First-principles data

Within r2SCAN+rVV10, YRu3P4 [P2_1/m, monoclinic] (NSP calculation) is found to have a volume per atom of 15.8 Å3/atom.
Within DFT (r2SCAN), MgV2S3 [P6_3/mmc, hexagonal] is found to have a volume per atom of 16.5 Å3/atom.
Sr3RuO5 [Pnma, orthorhombic] was studied in DFT (r2SCAN), where its volume per atom equals 15.6 Å3/atom.
GaSbO3 [R-3, rhombohedral] was studied in r2SCAN+rVV10, where its volume per atom equals 14.7 Å3/atom.